Calculated properties

a-SiO2 slab with 4.1 surface OH per nm², bis(ethylcyclopentadienyl)ruthenium adsorbed on a full inhibitor layer of HCOOH (bound by HCOOH + OH* → CHO2* + H2O; 4.1 per nm²), supercell area of 1.45 nm² by transition-state theory on r2SCAN+rVV10 (remark: not checked against measurements; one patch of a glass that a learned potential made; the slab has a lower form; with estimated vibrations) -> Arrhenius activation energy of molecular desorption (250 °C) 0.75 eV, log10 of the prefactor of molecular desorption in s⁻¹ (250 °C) 18.2, log10 of the rate constant of molecular desorption in s⁻¹ (150 °C) 9.2, log10 of the rate constant of molecular desorption in s⁻¹ (250 °C) 11.0, log10 of the rate constant of molecular desorption in s⁻¹ (350 °C) 12.1